r2SCAN+D3(BJ) gives PdSr2O4 (#65) (remark: doubtful) a static dielectric constant of 11.5. LDA predicts that Zn3InAlS6 (R3m) (remark: doubtful: the gap is so narrow that the bands may be crossed or inverted) has a calculated lowest direct bandgap of 0.062 eV. r2SCAN+SOC predicts that PbHgCu2S4 (#121) (remark: doubtful: it includes the strain energy of another functional's geometry) has an enthalpy of formation of -0.30 eV atom⁻¹. PBEsol gives AlK2F6 (#164) a DOS within ~0.2 eV of E_F of 1.420 states/eV per atom, a Voigt–Reuss–Hill shear modulus of 11.97 GPa, a polycrystalline Young's modulus (Hill) of 31.61 GPa, an elastic stiffness coefficient c11 of 51.67 GPa, an elastic stiffness coefficient c12 of 23.83 GPa and an elastic stiffness coefficient c13 of 19.50 GPa. PBEsol gives NaTe (#194) a lowest zone-centre optic mode frequency (negative when imaginary) of 25.34 cm⁻¹. PBEsol predicts that W5Ta (#65) (remark: without LO-TO splitting) has an ω_max(Γ) of 219 cm⁻¹. PBEsol+DMFT gives PtPdF6 (#148) (-1% strain applied along the [0001] axis) a largest lasting magnetic moment of any d shell in the paramagnetic regime of 1.765 μ_B and a largest instantaneous d-shell moment m_inst of 1.833 μ_B. SevenNet-0 (machine-learned potential) predicts that Co4Nb3TaGe4 (#215) has a polycrystalline transverse sound velocity of 1.853 km/s and a Debye characteristic temperature from elastic data of 248.3 K. r2SCAN gives CsSc2F7 (Cmmm) an enthalpy of formation of -4.06 eV atom⁻¹. PBEsol gives CuBS2 (#122) (+1% isotropic strain within the (110) plane) a static dielectric constant of 9.8. HSE06 predicts that Mn3V (#221) has a DOS within ~0.2 eV of E_F of 0.657 states/eV per atom, a ⟨v_F⟩ of 5.112 10⁵ m/s, an elastic stiffness coefficient c11 of 237.6 GPa, an elastic stiffness coefficient c12 of 294.1 GPa and an elastic stiffness coefficient c44 of 109.5 GPa. PBEsol predicts that PdCoNb4Ti6 (#139) (+1.5% isotropic strain within the (110) plane) has a DOS within ~0.4 eV of E_F of 1.267 states/eV per atom and a mean in-plane stress (negative in compression) of 1.704 GPa. PET-MAD-S 1.6+D3(BJ) (machine-learned potential) gives HfSi2S6 (#162) a Voigt–Reuss–Hill shear modulus of 20.18 GPa, a polycrystalline Young's modulus (Hill) of 50.42 GPa, a highest Gamma-point phonon wavenumber of the calculated cell of 483.1 cm⁻¹, a ΔH_mix relative to SiS2 (P-3m1) and HfS2 (P-3m1) of 87.30 meV/atom and a ν_H of 0.249. HSEsol predicts that MnNa3H6 (#148) (-2.4% isotropic strain within the (11-20) plane) has a maximum local spin moment of 1.712 μ_B, a strain energy of 2.921 meV/atom and a mean in-plane stress (negative in compression) of -1.765 GPa. HISS predicts that Pb3MgS4 (#156) has a calculated lowest direct bandgap of 2.285 eV and an orientationally averaged effective hole mass (harmonic average) of 0.795 mₑ. PET-OMat-S (machine-learned potential) gives γ-Nb4N3 (I4/mmm) an enthalpy of formation of -0.94 eV atom⁻¹.